{"compound": "Rb2Te5", "space_group": "C2/m", "method": "r2SCAN meta-GGA", "net spin moment [μB/atom]": 0.00}
{"compound": "RbCuBr2", "space_group": "I4/mcm", "method": "r2SCAN+rVV10", "net spin moment [μB/atom]": 0.00}
{"compound": "Nb2SnB2", "space_group": "P-6m2", "method": "DFT (PBE)", "net spin moment [μB/atom]": 0.00}
{"compound": "ZrCo2Be", "space_group": "Fm-3m", "method": "DFT (PBE)", "net spin moment [μB/atom]": 0.00}
{"compound": "TiNbO4", "space_group": "P-1", "method": "r2SCAN+D4", "net spin moment [μB/atom]": 0.00}
{"compound": "LiSrP", "space_group": "Pnma", "method": "DFT (PBE)", "net spin moment [μB/atom]": 0.00}
{"compound": "LiCdCl3", "space_group": "R-3m", "method": "HSE06+D3", "net spin moment [μB/atom]": 0.00}
{"compound": "Co2NiB3", "space_group": "P21/m", "method": "r2SCAN meta-GGA", "net spin moment [μB/atom]": 0.00}
{"compound": "Sr2SiSe4", "space_group": "P21/m", "method": "HSEsol", "net spin moment [μB/atom]": 0.00}
{"compound": "Zr2V3Sb", "space_group": "P63/mmc", "method": "DFT (PBE)", "net spin moment [μB/atom]": 0.00}
{"compound": "Fe2TiO5", "space_group": "Cc", "method": "r2SCAN+rVV10", "net spin moment [μB/atom]": 0.00}
{"compound": "Na3Fe2S4", "space_group": "Cm", "method": "r2SCAN meta-GGA", "net spin moment [μB/atom]": 0.00}